Computed values

Crystal; Space group; Case; Method; Volume [Å3/atom]
GdOH; R-3m, No. 166; +3% biaxial strain in the (0001) plane; MACE-MPA-0 (machine-learned potential); 13.8